First-principles data

Task: estimate the HSE06-D3(BJ)//r²SCAN+rVV10 with a ωB97M-V cluster correction result for the etch step (*NH)(*O)2SiF + HF(g) + HF(g) → (*NH)(*O)SiF2 + *OH + HF(g) (HF breaking the Si-O back bond, with a second HF as the proton's relay; NH in place of one of the site's O neighbours) on (101)-oriented α-cristobalite SiO2 with 4.9 single surface silanol groups per square nanometer (supercell cross-section 1.63 nm²) (remark: not checked against measurements).
Answer: co-adsorption energy of both molecules before reaction (negative if bound) -1.20 eV, reaction energy (from the separated reactants to the separated products) 0.21 eV and reaction energy (from the separated reactants to the adsorbed products, before desorption) -0.27 eV